[DFT (r2SCAN)] monoclinic BaAg2Cd(PO4)2 [C2/m], ISPIN = 1: calculated smallest valence-to-conduction band separation at the same k-point = 3.03 eV
[hybrid DFT (HSE06)] LiBaSb [P-6m2]: calculated band gap = 1.25 eV
[DFT (r2SCAN)] rhombohedral EuYbPCl [R-3m] (remark: the magnetic order is undecided): maximum local magnetic moment = 6.78 Bohr magnetons, magnetization = 0.00 T, magnitude of the spin polarisation P at the Fermi energy = 0.0 %, ferromagnetic stabilization energy relative to the lowest competing magnetic order = -1 meV per magnetic atom
[DFT (r2SCAN)] orthorhombic MgMn4CoNi4 [Amm2]: maximum local magnetic moment = 3.67 Bohr magnetons, magnetization = 1.78 T, magnitude of the spin polarisation P at the Fermi energy = 97 %, ferromagnetic stabilization energy relative to the lowest competing magnetic order = 38 meV per magnetic atom
[r2SCAN+U] tetragonal CsMoF3 [I4/mcm]: volume = 19.8 Å3/atom
[r2SCAN+D4] triclinic BiAsI3Br3 [P-1]: magnetic moment = 0.00 Bohr magnetons per atom
[DFT (PBE)] orthorhombic Na3CrO7 [Cmm2]: volume = 17.3 Å3/atom
[r2SCAN+rVV10] monoclinic GdCr2 [C2]: heat of formation = 0.25 eV per atom
[DFT (r2SCAN)] trigonal Li2Pd3O7 [P-3c1]: calculated smallest valence-to-conduction band separation at the same k-point = 1.49 eV
[DFT (r2SCAN)] orthorhombic Ca2EuPd4As4 [Pmmm]: heat of formation = -0.99 eV per atom
[DFT (r2SCAN)] tetragonal BaCd(N3)4 [I-42m]: magnetic moment = 0.00 Bohr magnetons per atom
[DFT (r2SCAN)] rhombohedral LiWN2 [R3m] (remark: the magnetic order is undecided): maximum local magnetic moment = 0.15 Bohr magnetons, magnetization = 0.15 T, magnitude of the spin polarisation P at the Fermi energy = 53 %, ferromagnetic stabilization energy relative to the lowest competing magnetic order = 1 meV per magnetic atom